DFT results

Formula & Space group & Case & Method & Remark & Result \\
\hline
Ta(NMe2)5 adsorbed on amorphous Al2O3 with 7.2 F per nm² & - & coverage 0.45 per nm², intact & r2SCAN+rVV10 & partly dissociated, with a bond stretched by over 18%; one small patch, and a learned potential made the glass; the surface is metastable, as it has a lower form; a bond of the surface opens & sum of the net atomic Bader charges over the adsorbate 0.08 e; adsorbate-induced shift of the vacuum level -1.34 eV \\
(101) surface of α-cristobalite SiO2 with a single-silanol density of 4.9 nm⁻² & - & etch step (*CH2)(*O)2SiF + HF(g) + HF(g) → (*CH2)(*O)SiF2 + *OH + HF(g) (HF breaking the Si-O back bond, with a second HF as the proton's relay; CH2 in place of one of the site's O neighbours), cell area 1.63 nm² & HSE06-D3(BJ)//r2SCAN+rVV10 & - & E_LUMO − E_vac of the slab (after the step, any gaseous product desorbed) -1.38 eV \\
indium gallium zinc oxide (InGaZnO4) & P2/m & N replacing O (N_O), no cation disorder, O site with first shell of 3 In + 1 Zn at mean distance 2.12 Å, net spin moment 0 μB in charge state +5 and 1 μB in charge state +4 & HSE06 hybrid DFT & it has rearranged away from the named sites; an unsure charge correction; such values missed their lab check & relaxation energy in charge state +5, from the equilibrium geometry of charge state +4 1.42 eV; Huang–Rhys factor on the q = +5 potential energy surface, starting from the q = +4 structure 44; 1D effective phonon energy ħΩ, charge +5, +5/+4 CCD 29 meV; relaxation energy in charge state +4, from the equilibrium geometry of charge state +5 1.60 eV; Huang–Rhys factor on the q = +4 potential energy surface, starting from the q = +5 structure 48; 1D effective phonon energy ħΩ, charge +4, +5/+4 CCD 30 meV \\
RhCl(PF3)2* → RhCl(PF3)* + PF3* on C2H5/Rh(111) (C2H5 precoverage = 5.1 nm⁻²) & - & supercell area of 1.57 nm² & harmonic transition-state theory on RPBE//rev-vdW-DF2 & may be too fast, as any rise to the separated fragments isn't counted; the reactant is unbound in this method, so this means little & log10(k_f/s⁻¹) at 200 °C 8.6; log10(k_f/s⁻¹) at 300 °C 9.3; log10(k_f/s⁻¹) at 400 °C 9.8 \\
amorphous In-Ga-Zn oxide (In:Ga:Zn = 4:2:3) & - & In atom (bonded to 4 O; to 5 O without the defect; 2.47 Å from the defect) at an O vacancy (charge +2; the missing O was bonded to 2 In and 2 Zn; nearest metals In at 2.2 Å, Zn at 2.3 Å, Zn at 2.4 Å, In at 2.5 Å and In at 3.4 Å) & HSE06 on r2SCAN geometries & such values missed their lab check, which had only other elements; a learned potential made the glass & nuclear quadrupole interaction constant C_Q(¹¹⁵In) -218 MHz \\
the gas-phase reaction MoO2Br → MoOBr + O & - & - & a collision-limit estimate on ωB97M-V//PBE0-D3(BJ) with Lindemann falloff & not checked against measurements & common logarithm of an upper bound to k in s⁻¹ at 300 °C, N2 bath gas at 100 Pa -39.4 \\
clean (110) surface of molybdenum & - & reaction Hf(NMe2)4 → Hf(NMe2)3* + NMe2* (Hf(NMe2)4 = tetrakis(dimethylamido)hafnium) at a full inhibitor layer of acetic acid (bound by AcOH → C2H3O* + O* + ½ H2; 3.9 per nm²), surface cell area 1.54 nm² & optB88-vdW//r2SCAN+rVV10 & not checked against measurements & final-state energy with products adsorbed, relative to reactants at infinite separation -1.58 eV \\
amorphous In-Ga oxide (In:Ga = 1:1) & - & O atom (of a hydroxyl; neighbours Ga at 1.88 Å (which has 4 O), Ga at 2.12 Å (5 O), In at 2.39 Å (6 O); H at 0.999 Å; 1.0 Å from the defect) at interstitial H (charge +1; as a hydroxyl; nearest metals Ga at 2.3 Å, Ga at 2.3 Å, Ga at 2.5 Å, Ga at 2.9 Å and In at 3.2 Å) & r2SCAN meta-GGA & not checked against measurements; a learned potential made the glass; without the cell's charged background, about 0.2 eV higher per unit of positive charge; with the core hole its sign may differ & O 1s binding energy shift without final-state effects, relative to the O average in the defect-free film 0.73 eV; O 1s BE shift (initial state only, same atom, defective minus pristine) 1.00 eV \\